First-principles data

- Pb3CdSe4 (Amm2): rev-vdW-DF2 median energy of the optical transitions 2.552 eV
- AuGaSe2 (P42/m): r2SCAN median energy of the optical transitions 5.814 eV
- Sr2Ca2Bi2Se (I4/mmm), P = 2 GPa: r2SCAN median energy of the optical transitions 3.229 eV
- CaIrO3-type MgGeO3, +2% equibiaxial strain in (100): r2SCAN median energy of the optical transitions 11.17 eV, energy relative to the unstrained cell 9.638 meV/atom, mean in-plane stress, positive in tension 8.671 GPa